Calculated properties

Task: estimate the MS2 result for IrTaSi in F-43m (remark: doubtful: it includes the strain energy of another functional's geometry).
Answer: ΔH_f -0.58 eV/atom

Q: What does HSE06 give for ZnNaCsO2 in C2/c?
A: The ΔH_f is -1.34 eV/atom.